DFT results

| Crystal | Symmetry | Case | Functional | Remark | Result |
|---|---|---|---|---|---|
| Lu2Mo3O12 | Pbcn | interstitial P atom (P_i) | DFT (r2SCAN) | with the framework broken | binding energy of a single interstitial P atom -2.48 eV |
| RuO3 | P6322 | interstitial P atom (P_i) | DFT (r2SCAN) | - | binding energy of a single interstitial P atom 8.01 eV; lattice volume expansion due to a single phosphorus interstitial 4.1 Å^3; net spin moment change of the simulation cell after inserting one phosphorus atom 0.29 μB |